{"formula": "olivine manganese(III) phosphate", "xc": "r²SCANh", "band gap by r2SCANh [eV]": 2.36, "excess of the least direct gap over the band gap by r2SCANh [eV]": 0.02}
{"formula": "Sn₂CuAs₃", "sg": "Cc, No. 9", "xc": "optB86b-vdW", "density [g/cm³]": 5.62, "energy above competing phases [meV/atom]": 20, "states at Fermi level [per eV per atom]": 0.06}
{"formula": "cubic perovskite lithium barium fluoride", "xc": "r2SCAN", "formation energy [eV/atom]": -3.80}
{"formula": "stannite ZnCu₂SiTe₄", "case": "(101) slab", "xc": "r2SCAN", "surface energy [J/m2]": 0.42}
{"formula": "Li₅PS", "sg": "P6₃/mmc, No. 194", "xc": "r2SCAN", "net magnetic moment [μB/atom]": 0.00}
{"formula": "Cu₂KS₃", "sg": "Cmcm, No. 63", "case": "(010) slab", "xc": "r2SCAN", "surface energy [J/m2]": 0.25}
{"formula": "monoclinic aluminum niobate", "case": "element: O", "xc": "r²SCAN-L", "mean shielding of ¹⁷O [ppm]": -65, "spread of ¹⁷O's shielding between its sites [ppm]": 360}
{"formula": "Mg₃K₂F₈", "sg": "C2/m, No. 12", "xc": "r2SCAN", "density [g/cm³]": 2.64, "energy above competing phases [meV/atom]": 73, "cohesive energy [eV/atom]": 4.63}